Calculated properties

YInSeS (space group R3m) by r2SCAN+rVV10 => conduction-band effective mass 0.82 m_e